At the r2SCAN meta-GGA level, Mo4UC4 (I4/m) shows a density of states within about 0.2 eV of the Fermi level of 0.786 states/eV per atom, a shear modulus (Hill average) of 112.1 GPa, a Young's modulus (Hill average) of 289.6 GPa, an elastic constant C11 of 408.3 GPa, an elastic constant C12 of 177.9 GPa and an elastic constant C13 of 127.8 GPa.

According to AM05, FeTa4Hf (C2/m) has a density of states within about 0.2 eV of the Fermi level of 0.996 states/eV per atom, a spin polarisation near the Fermi level of -0.80 % and a largest spin moment on one atom of 0.487 μB.

According to BLYP, AlLiNiSc (F-43m) has a density of states within about 0.2 eV of the Fermi level of 0.998 states/eV per atom and a mean Fermi velocity of 2.396 10⁵ m/s.

At the DFT-LDA level, SnGe5Pb2 (Pmm2) (ε_[001] = -2.25%, uniaxial) shows a density of states within about 0.2 eV of the Fermi level of 0.147 states/eV per atom.

At the HISS level, TaMo2C2 (R-3m) shows a density of states within about 0.2 eV of the Fermi level of 0.345 states/eV per atom.

At the DFT (PBEsol) level, In3Hf5 (Cmmm) shows a density of states within about 0.2 eV of the Fermi level of 0.702 states/eV per atom, a shear modulus (Hill average) of 52.60 GPa, a Young's modulus (Hill average) of 135.7 GPa, a Poisson's ratio (Hill average) of 0.290, a longitudinal speed of sound in a polycrystal of 3.815 km/s and a transverse speed of sound in a polycrystal of 2.075 km/s.

According to HSE06 hybrid DFT, Cd2Ni3Pt3 (Pmmm) (ferromagnetic configuration) has a density of states within about 0.2 eV of the Fermi level of 0.255 states/eV per atom, a spin polarisation near the Fermi level of -18.85 % and a largest spin moment on one atom of 0.936 μB.

According to DFT (PBEsol), SnGe (P6_3/mmc) (remark: doubtful: it relaxed to a cell whose proportions differ from the given one's by over 8%) has a density of states within about 0.2 eV of the Fermi level of 0.526 states/eV per atom, a mean Fermi velocity of 10.54 10⁵ m/s and an energy relative to the Amm2 structure of 37.52 meV/atom.

According to vdW-DF3-opt1, Nb3VAu2 (P1) has a density of states within about 0.2 eV of the Fermi level of 0.693 states/eV per atom.

At the r2SCAN meta-GGA level, Co3Si (P6_3/mmc) shows a density of states within about 0.2 eV of the Fermi level of 0.773 states/eV per atom, a spin polarisation near the Fermi level of -46.60 % and a largest spin moment on one atom of 1.386 μB.

According to DFT-LDA, IrW3 (Pm-3n) has a density of states within about 0.2 eV of the Fermi level of 0.972 states/eV per atom.

According to optB88-vdW, LaNiSn2 (Cmcm) (+1.6% biaxial strain in the (001) plane) has a density of states within about 0.2 eV of the Fermi level of 0.496 states/eV per atom.

At the HSE06 hybrid DFT level, Li3Ti5 (P4/mmm) shows a density of states within about 0.2 eV of the Fermi level of 0.489 states/eV per atom.

At the DFT-LDA level, CdBi2O6 (P-31m) shows a density of states within about 0.2 eV of the Fermi level of 0.307 states/eV per atom.

According to r2SCAN meta-GGA, Ga5Ni2Pt2Ru (P4mm) (6 GPa) has a density of states within about 0.2 eV of the Fermi level of 0.361 states/eV per atom.

According to r2SCAN+rVV10, PtTe2 (P6_3mc) has a density of states within about 0.2 eV of the Fermi level of 0.316 states/eV per atom.

According to DFT (PBEsol), Hg2SnPb2Se5 (I4mm) has a density of states within about 0.2 eV of the Fermi level of 0.226 states/eV per atom.

According to r2SCAN+rVV10, Sb4O3 (R-3m) has a density of states within about 0.2 eV of the Fermi level of 0.241 states/eV per atom.

According to DFT (PBEsol), Au2BaGe (P6_3/mmc) has a density of states within about 0.2 eV of the Fermi level of 0.440 states/eV per atom.

According to AM05, In4AuLiCa2 (Amm2) (using the Sr2LiAuIn4 cell parameters) has a density of states within about 0.2 eV of the Fermi level of 0.398 states/eV per atom.

According to DFT (PBEsol), CoCuAs (F-43m) has a density of states within about 0.2 eV of the Fermi level of 0.871 states/eV per atom, a mean Fermi velocity of 4.300 10⁵ m/s, a shear modulus (Hill average) of 32.51 GPa, a Young's modulus (Hill average) of 91.23 GPa, an elastic constant C11 of 180.2 GPa and an elastic constant C12 of 145.2 GPa.

According to LDA (VWN), WPtNi6 (P4/mmm) has a density of states within about 0.2 eV of the Fermi level of 0.769 states/eV per atom.

At the WC level, CoCuInSb (P2/m) (+1.6% uniaxial strain along [010], other dimensions held) shows a density of states within about 0.2 eV of the Fermi level of 0.543 states/eV per atom.

According to optB88-vdW, Ca2NiN2 (C2/m) (-0.5% uniaxial strain along [010]) has a density of states within about 0.2 eV of the Fermi level of 0.385 states/eV per atom.

According to r2SCAN meta-GGA, NiCoRu5 (R3m) (using the Fe5CoNi cell parameters) has a density of states within about 0.2 eV of the Fermi level of 1.178 states/eV per atom.

According to LAK, Ga4Ru2TaTi (P4mm) (using the TiTaRu2Al4 cell parameters) has a density of states within about 0.2 eV of the Fermi level of 0.601 states/eV per atom.

According to DFT (PBEsol), VZrMgSrO6 (F-43m) has a density of states within about 0.2 eV of the Fermi level of 0.281 states/eV per atom, a spin polarisation near the Fermi level of 81.41 % and a largest spin moment on one atom of 0.665 μB.

According to HSE06 hybrid DFT, FeB-type TiSi (Pnma) (+3% shear strain between [010] and [001]) has a density of states within about 0.2 eV of the Fermi level of 0.197 states/eV per atom, an energy relative to the unstrained cell of 4.282 meV/atom and a shear stress of 3.120 GPa.

At the SCAN+rVV10 level, Ba3Sn2Ge2 (Immm) shows a density of states within about 0.2 eV of the Fermi level of 0.505 states/eV per atom.

At the r2SCAN meta-GGA level, Al2Pt2Lu (P4/nmm) (ε_[110] = +2%, uniaxial) shows a density of states within about 0.2 eV of the Fermi level of 0.460 states/eV per atom, an energy relative to the unstrained cell of 3.000 meV/atom and a uniaxial stress, positive in tension of 2.212 GPa.

At the DFT (PBEsol) level, Cd2Sn2SeTe3 (I4/mmm) shows a density of states within about 0.2 eV of the Fermi level of 0.248 states/eV per atom.

At the rev-vdW-DF2 level, VP2S6 (R3) shows a density of states within about 0.2 eV of the Fermi level of 0.539 states/eV per atom, a spin polarisation near the Fermi level of 100 % and a largest spin moment on one atom of 1.143 μB.